Simulation summary

Calculations on the carbon–fluorine complex (C_Si–F_C) in 4H-SiC (on the hexagonal site of Si and the quasi-cubic site of C, magnetic moment 0 μB at charge +3 and 1 μB at charge +2, metastable configuration at charge +3) with HISS (remark: such values missed their lab check) yield an emission linewidth at 0 K for electron capture by the +3 charge state of 0.44 eV and an emission FWHM at 0 K for hole capture in charge state +2 of 0.46 eV.
With HISS, we obtain for interstitial H in wurtzite BeO (P63mc) (net spin 0 μB at charge +1 and 1 μB at charge 0, in a metastable form at charge 0) (remark: one charge is never the lowest (negative U); such values missed their lab check) an emission FWHM at 0 K for hole capture in charge state 0 of 1.24 eV.
With HISS, we obtain for Ta on Al's site in alpha-Al2O3 (R-3c) (net spin 2 μB at charge 0 and 3 μB at charge -1) (remark: such values missed their lab check) an emission FWHM at 0 K for hole capture in charge state -1 of 0.74 eV.
Calculations on C on O's site next to Sn on Hf's site in monoclinic HfO2 (P21/c) (on the O site with 4 Hf neighbours at a mean 2.20 Å, net spin 2 μB at charge 0 and 1 μB at charge -1, in a metastable form at charge 0) with DFT-r2SCAN (remark: one charge is never the lowest (negative U); such values missed their lab check) yield an emission linewidth at 0 K for electron capture by the 0 charge state of 0.49 eV.
With DFT-r2SCAN, we obtain for a substitutional titanium impurity at the tungsten site in 2H-WSe2 (P63/mmc) (N↑ − N↓ equivalent to 0 μB at q = 0 and 1 μB at q = -1) (remark: the spin is unsure; such values missed their lab check) an emission linewidth at 0 K for electron capture by the 0 charge state of 0.03 eV and an emission FWHM at 0 K for hole capture in charge state -1 of 0.03 eV.
With HISS, we obtain for the selenium–tellurium complex (Se_Si–Te_Si) in diamond cubic Si (N↑ − N↓ equivalent to 0 μB at q = +2 and 1 μB at q = +1) (remark: such values missed their lab check) an emission linewidth at 0 K for electron capture by the +2 charge state of 0.06 eV and an emission FWHM at 0 K for hole capture in charge state +1 of 0.07 eV.
With DFT-HSE06, we obtain for F on O's site next to a vacancy of O in alpha-quartz SiO2 (P3221) (net spin 1 μB at charge +2 and 0 μB at charge +1, in a metastable form at charge +1) (remark: one charge is never the lowest (negative U); the pair isn't bound at some charges; such values missed their lab check) an emission linewidth at 0 K for electron capture by the +2 charge state of 0.69 eV and an emission FWHM at 0 K for hole capture in charge state +1 of 0.60 eV.
With DFT-r2SCAN, we obtain for a substitutional iron impurity at the magnesium site in rock-salt MgO (N↑ − N↓ equivalent to 5 μB at q = +1 and 4 μB at q = 0) (remark: such values missed their lab check) an emission FWHM at 0 K for hole capture in charge state 0 of 0.69 eV.
With DD-r2SCAN, we obtain for a substitutional magnesium impurity at the germanium site in alpha-quartz GeO2 (total magnetic moment 4 μB for q = +2 and 3 μB for q = +1, metastable configuration at q = +1) (remark: it has rearranged away from the named sites; the same atoms are lower as another defect; the spin is unsure; such values missed their lab check) an emission linewidth at 0 K for electron capture by the +2 charge state of 0.57 eV and an emission FWHM at 0 K for hole capture in charge state +1 of 0.55 eV.
With HISS, we obtain for a substitutional platinum impurity at the titanium site in rutile TiO2 (P42/mnm) (N↑ − N↓ equivalent to 2 μB at q = +2 and 1 μB at q = +1) (remark: the spin is unsure; depends on the cell's size; such values missed their lab check) an emission linewidth at 0 K for electron capture by the +2 charge state of 0.53 eV.
With DFT-HSE06, we obtain for a substitutional gold atom in C (Fd-3m) (N↑ − N↓ equivalent to 3 μB at q = 0 and 2 μB at q = -1) (remark: such values missed their lab check) an emission linewidth at 0 K for electron capture by the 0 charge state of 0.15 eV and an emission FWHM at 0 K for hole capture in charge state -1 of 0.19 eV.
Calculations on Si on Ga's site next to interstitial F in InGaZnO4 (P2/m) (with its cations ordered, net spin 2 μB at charge +2 and 1 μB at charge +1) with DD-r2SCAN (remark: the same atoms are lower as another defect; the pair isn't bound at some charges; such values missed their lab check) yield an emission linewidth at 0 K for electron capture by the +2 charge state of 0.53 eV.